Simulation summary

Compound	Symmetry	Case	Functional	Remark	Result	expt.
pristine Al(111)	-	F atom (in F5W; bonded to W; F-W 1.90 Å) of the adsorbed product of the step WF6 → WF5* + F*, coverage 0.91 per nm²	r2SCAN+rVV10	the product may have lower forms	Δz above the uppermost heavy atom of the adsorbate-free surface 3.9 Å	-
GaN	-	interstitial Zn atom, neutral, 1e20 defects/cm³, averaged over directions	r2SCAN + T-matrix and Boltzmann transport	this method missed its lab check	300 K lattice thermal conductivity with phonon MFPs boundary-limited to 20 nm 14.3 W/mK; 300 K lattice thermal conductivity with phonon MFPs boundary-limited to 100 nm 28.7 W/mK; 300 K lattice thermal conductivity with phonon MFPs boundary-limited to 1000 nm 52.7 W/mK	-
amorphous Ga-Zn oxide (Ga:Zn = 1:5)	-	Zn atom (bonded to 4 O at 1.90 to 2.07 Å) (the higher in coupling of 2 such), defect-free, quenched sample 3	r2SCAN with semicore states	such values missed their lab check; a learned potential made the glass	QCC C_Q for Zn-67 28.3 MHz	-
aqueous conversion of [Co(C6H6O7)(H2O)3]⁺ (octahedral, singlet, ligand bound by 1 alcohol OH and 2 carboxyl O, protonated at carboxyl O and coordinated alcohol O) to [Co(C6H6O7)(H2O)3]⁺ (octahedral, singlet, ligand bound by 1 alcohol O and 2 carboxyl O, protonated at carboxyl O ×2)	-	ligand, in any protonation state: citrate	r2SCAN-D4/SMD//B3LYP-D4 with no outer waters	not checked against measurements; a species may have a lower form	standard ΔG at 25 °C -3.9 kJ/mol	-
amorphous phase of In-Ga-Zn-O with 1:2:1 cation stoichiometry	-	Ga atom (neighbours O at 1.83, 1.88 and 1.94 Å; nearest metal Zn at 2.96 Å; 1.9 Å from the defect) with the most spin in its sphere at an O vacancy (charge +1; the missing O was bonded to 3 Ga; nearest metals Ga at 1.8 Å, Ga at 1.9 Å, Ga at 2.2 Å, Zn at 2.8 Å and Ga at 3.5 Å)	HSE06 on r2SCAN geometries	a learned potential made the glass; this form is never the stable one in HSE06	s-orbital spin population in the atom's PAW sphere 0.138 electrons; l = 1 projected spin population in the atom's PAW augmentation sphere 0.127 electrons; local d spin magnetization in the PAW sphere 0.009 electrons	-
nickel at the Σ19 (331)[1-10] symmetric tilt grain boundary in face-centered cubic copper	-	one solute atom per 1.11 nm²	PBEsol	the same calculation in r2SCAN missed its lab check	segregation energy at the most stable site, relative to a substitutional site in bulk Cu (negative = favorable segregation) -0.04 eV	-
MoBr₄ + SiH₃N(CH₃)₂ → Mo(N(CH₃)₂)Br₃ + SiH₃Br (ligand exchange, gas phase)	-	-	transition-state theory with Eckart tunneling on PW6B95-D3(BJ)//ωB97X-D3(BJ)	not checked against measurements; a lower saddle may exist; overstated, as the saddle lies below the reactants	log₁₀[k∞(100 °C)/(cm³ molec⁻¹ s⁻¹)] -16.3; log₁₀[k∞(200 °C)/(cm³ molec⁻¹ s⁻¹)] -16.1; log₁₀[k∞(300 °C)/(cm³ molec⁻¹ s⁻¹)] -16.0; log₁₀[k∞(400 °C)/(cm³ molec⁻¹ s⁻¹)] -15.8	-
Ag at the [1-10]-tilt Σ3 (112) coherent twin boundary in body-centered cubic W	-	1.36 solute atoms per nm²	r2SCAN	this method missed its lab check	strongest-binding-site segregation energy, relative to the most stable site in bulk W (negative if bound) -0.55 eV	-
pristine Si(001)(2×1)	-	band of the Ge-H stretch of GeH bonded to Ge and two Si (one mode per cell) at the reacting site after the step Ge2H6(g) → Ge2H5* + H* (at the two atoms of one dimer (bare Ge and bare Ge)), 2.4 nm² cell	r2SCAN+rVV10	not checked against measurements; the product may have lower forms	IR intensity per cell with the field normal to the surface 16 km/mol	-
B₂Zr	No. 191	(11-20) surface plane, AlB2-type structure, 15.8 Å slab, relaxed in the 1×1 cell, cut between atomic planes 1.58 Å apart, with Zr and B outermost on both sides	r2SCAN	-	electron work function 4.01 eV	B2Zr (P6/mmm): work function = 3.7 eV (probably effective work function, type uncertain, thermionic emission)
amorphous In-Ga mixed oxide with a molar In-to-Ga ratio of 1:5	-	Ga atom (neighbours O at 1.94, 1.94, 1.97, 2.00 and 2.26 Å; H at 1.65 Å; nearest metal Ga at 2.89 Å; 1.65 Å from the defect) at interstitial H (charge -1; as H on metal; nearest metals Ga at 1.6 Å, Ga at 1.7 Å, Ga at 2.7 Å, Ga at 3.1 Å and Ga at 3.1 Å)	LAK ΔSCF on r2SCAN geometries	not checked against measurements; a learned potential made the glass; usually not the lowest form at this charge; without the cell's charged background, about 0.2 eV higher per unit of positive charge	ΔBE(Ga 2p) relative to the Ga mean in the defect-free film -0.38 eV	-
monoclinic O₂Zr	-	La-Y pair (La_Zr–Y_Zr), charge -1, spin 1/2, about C1 symmetry, nucleus: O with 3 Zr at 2.14 to 2.25 Å and 1 La at 2.42 Å, 4.44 Å from the atom with the most spin	HSE06	this charge is never the stable one	¹⁷O Fermi contact term -3.22 MHz; anisotropic ¹⁷O hyperfine coupling constant b (A∥ = a + 2b) -2.01 MHz; eQV_zz/h at the ¹⁷O nucleus 0.91 MHz; EFG asymmetry parameter η 0.42; net unpaired spin inside the atomic Voronoi polyhedron 0.011 electrons; local p-channel spin population (PAW-sphere projection) 0.010 electrons	-
interstitial B at the coincidence interface of Al-terminated θ-CuAl2(001) with Ti(0001)	-	one solute atom per 1.08 nm², matched at 3:15 surface cells, rotated by 15°, Ti strained by 0.1% and -3.6%	r2SCAN	not checked against measurements; an idealized interface, with no sites tried inside the Ti; the partner has distorted; may depend strongly on the coverage; the host has moments that may be an artifact; the interface was relaxed in a higher electronic state; a lower, rearranged form isn't counted; the conductor would break within itself first; the fracture surfaces are metastable	free-surface segregation energy from an interstitial site in bulk CuAl2 (negative if bound) (solute on the Ti fracture surface) -2.01 eV	-
(CH₃)₂NNH₂(ads) → CH₃N(CH₂)NH₂(ads) + H(ads) on Rh(111) at a F precoverage of 9.9 nm⁻²	-	1.01 nm² cell	rev-vdW-DF2	this method missed its lab check on clean surfaces' barriers	ETS − EIS, with the adsorbed reactant as initial state 0.40 eV; transition-state destabilization relative to the clean surface, both energies referenced to the gas (positive = less stable) -1.69 eV	-
hydrogen interstitial defect in amorphous In-Ga-Mg oxide of metal composition In:Ga:Mg = 1:1:1	-	mean over sites	HSE06	a learned potential made the glass; not checked against measurements	minimum single-hop proton migration barrier to another O, q = +1 0.72 eV	-
substrate-free HfO₂ film 5 cation layers thick, cut parallel to the (010) plane of the monoclinic P21/c crystal	-	bare	r2SCAN+rVV10	not checked against measurements	average cation Bader charge in cation layer 1 from the surface (averaged over both surfaces) 2.61 e; average cation Bader charge in cation layer 2 from the surface (averaged over both surfaces) 2.64 e; average cation Bader charge in cation layer 3 from the surface (averaged over both surfaces) 2.65 e	-
amorphous In-Ga mixed oxide with a molar In-to-Ga ratio of 2:1	-	In atom (bonded to 5 O; to 6 O without the defect; 2.41 Å from the defect) at an O vacancy (charge 0; the missing O was bonded to 4 In; nearest metals In at 1.8 Å, In at 1.9 Å, In at 2.4 Å, In at 2.5 Å and Ga at 3.5 Å)	r2SCAN	not checked against measurements; a learned potential made the glass; with the core hole its sign may differ	In 1s XPS binding energy shift (initial-state approximation) referenced to the mean of all In sites in the defect-free film 0.30 eV; change in the atom's initial-state In 1s binding energy on introducing the defect 0.24 eV	-
Sc–N bond cleavage in Sc(OH)₂(H₂O)-NHSc(OH)₂(H₂O) (a cluster model of ScN) by HF in aqueous solution	-	3 further explicit waters, etchant at 1 mol/L, a path on which the metal first binds the new group	r2SCAN-D4/SMD//B3LYP-D4	this method missed its lab check; the change with temperature is unreliable; the metal has fewer neighbors than in many solids, so may react far more easily than its film; the metal may hold too few waters; ωB97M-V's barriers on metals are below measured ones; forms with a further bridge, which can be much lower, were left out	log10 of the per-bond transition state theory rate in s⁻¹ at 80 °C in 1 M etchant 6.4	-
rutile TiO2	P42/mnm	Al on Ti's site next to interstitial H, charge +1, spin 1/2, about C1 symmetry, nucleus: O with 3 Ti at 1.95 to 2.00 Å, 2.77 Å from the atom with the most spin	HSE06	-	¹⁷O Fermi contact term -5.53 MHz; anisotropic ¹⁷O hyperfine coupling constant b (A∥ = a + 2b) -4.14 MHz; eQV_zz/h at the ¹⁷O nucleus 1.91 MHz; EFG asymmetry parameter η 0.65; net unpaired spin inside the atomic Voronoi polyhedron 0.022 electrons; s-orbital spin population in the atom's PAW sphere 0.001 electrons	-
2H-Se₂W	No. 194	N-Re pair (N_Se–Re_W), 2H polytype, at the measured lattice, charge 0	r2SCAN	such values missed their lab check, which had only other elements	initial-state W 4f BE shift vs. the perfect crystal (avg. of 2 atoms, 2.4 Å from defect center) 0.14 eV; initial-state chemical shift of the selenium 3d binding energy for one atom 2.5 Å from the centre of the defect, referenced to the perfect lattice 0.15 eV; initial-state Se 3d BE shift vs. the perfect crystal (avg. of 2 atoms, 2.7 Å from defect center) 0.17 eV; initial-state Se 3d BE shift vs. the perfect crystal (avg. of 2 atoms, 3.3 Å from defect center) 0.25 eV; initial-state W 4f BE shift vs. the perfect crystal (avg. of 2 atoms, 3.5 Å from defect center) 0.12 eV; initial-state Se 3d BE shift vs. the perfect crystal (avg. of 2 atoms, 3.5 Å from defect center) -0.08 eV	-
an O vacancy with added F near the interface of monoclinic HfO2(001) on amorphous SiO2	-	6.2 Å into the amorphous SiO2 from interface 1	HISS	one site in one model; shallow levels aren't counted	favored charge state at EF = EV of monoclinic HfO₂ 1 e; lowest-energy charge state with EF at the CBM of monoclinic HfO₂ -1 e	-
AlAs₄In₃	No. 215	Cd substitutional on Al, an ordered alloy, in the growth that favours it most, with chemical potentials relative to the elements of -0.17 eV for Cd and -1.1 eV for Al	r2SCAN+rVV10 with HSE06 band edges + a hydrogenic model with r2SCAN's band mass	not checked against measurements	defect formation energy at the valence band maximum (q = 0) 0.82 eV	-
amorphous phase of In-Ga-Zn-O with 1:3:2 cation stoichiometry	-	Ga atom (bonded to 4 O; 3.81 Å from the defect) at an O vacancy holding one H (charge -1; as H on metal; the missing O was bonded to 2 Ga and 1 Zn; nearest metals Ga at 1.6 Å, Zn at 1.7 Å, Ga at 1.9 Å, Ga at 2.9 Å and Zn at 3.4 Å)	HSE06 on r2SCAN geometries	such values missed their lab check; a learned potential made the glass; it may ionize in a larger cell; metals trap two of the electrons, and in HSE06 such forms are almost never as stable as charge +1	⁷¹Ga quadrupolar coupling constant C_Q -18.1 MHz	-
ZnEt2 adsorbed on fluorinated MgO(111), with 13.1 bridging F per nm²	-	coverage 1.09 per nm², intact	r2SCAN+rVV10	-	substrate deformation energy E_def,sub 0.00 eV; adsorbate distortion energy 0.00 eV; interaction energy of adsorbate and substrate frozen in their adsorbed geometries -0.40 eV; non-local van der Waals contribution to the adsorption energy -0.30 eV	-